DFT results

Within r2SCAN+U shifted to the HSE06 gap, Sr3CoScO6 (R-3c, No. 167) is found to have a n_o(589 nm) of 1.99 and a refractive index n_c at 589 nm of 2.12.
Within r²SCAN, Ba3Sb2O7 (I4/mmm, No. 139) is found to have a Bader volume averaged over Ba sites of 24.0 Å^3, a Bader volume averaged over Sb sites of 11.6 Å^3 and a Bader volume averaged over O sites of 14.6 Å^3.
Within r²SCAN, Y6NiAs2 (P-62m) is found to have a Bader volume averaged over Y sites of 19.9 Å^3, a Bader volume averaged over Ni sites of 33.3 Å^3 and a Bader volume averaged over As sites of 34.9 Å^3.
La7Bi2SbN2 (I4/mmm) was studied in r2SCAN+rVV10, where its reflectance trough wavelength equals 650 nm and its reflectance at the local minimum of the reflection spectrum equals 26 %.
Within r2SCAN+rVV10, SnTe2 (tin ditelluride) (P-3m1, No. 164) is found to have a Re(ε) at 633 nm of 3.2 and a dielectric loss factor ε″ at 633 nm wavelength of 12.
Ag2HgO2 (P43212, No. 96) was studied in r²SCAN, where its Bader volume averaged over Ag sites equals 18.5 Å^3, its Bader volume averaged over Hg sites equals 20.3 Å^3 and its Bader volume averaged over O sites equals 11.8 Å^3.
Within r2SCAN+rVV10, BaMnSbF (P4/nmm, No. 129) is found to have an electric field gradient V_zz at Ba of 3.67 ×10²¹ V/m², an asymmetry parameter of the electric field gradient at Ba of 0.00, a Ba quadrupolar coupling magnitude of 20.9 MHz, a highest-frequency Ba NQR line of 10.5 MHz, an electric field gradient V_zz at Mn of 1.12 ×10²¹ V/m² and an asymmetry parameter of the electric field gradient at Mn of 0.00.
Y4SiAs2Se (I-4m2, No. 119) was studied in r²SCAN (remark: metallic, and in good metals electrons carry most of the heat), where its ratio of bulk modulus to shear modulus equals 1.47, its longitudinal acoustic velocity equals 5.38 km/s, its transverse sound velocity equals 3.21 km/s, its mean sound velocity v_m equals 3.56 km/s, its θ_Debye equals 364 K and its minimal lattice thermal conductivity (k_min) equals 0.78 W m⁻¹ K⁻¹.
Within r2SCAN+rVV10, the 237Np Mössbauer spectrum of NpI4Cl (I4/m, No. 87) is found to have a chemical isomer shift of neptunium with respect to NpAl2 of -8 mm/s.
Within r²SCAN, Cs3LaF7 (Cm, No. 8) is found to have an electric field gradient V_zz at La of 9.60 ×10²¹ V/m², an asymmetry parameter of the electric field gradient at La of 0.76, a La quadrupolar coupling magnitude of 47.8 MHz and a highest-frequency La NQR line of 9.62 MHz.
Cr2TiO8 (C2/c, No. 15) was studied in r2SCAN+rVV10, where its convex hull distance ΔE_hull equals 92 meV per atom, its cohesive energy equals 5.27 eV atom⁻¹ and its crystallographic density D_x equals 3.08 g/cc.
Within r²SCAN, KPrP4O12 (C2/c) is found to have a shear modulus of 26.0 GPa, an E-modulus of 60.4 GPa, a negative ratio of transverse to axial strain of 0.16, a crystallographic density D_x of 3.31 g/cc, a bulk modulus (K) of 28.8 GPa and a universal elastic anisotropy index of 0.59.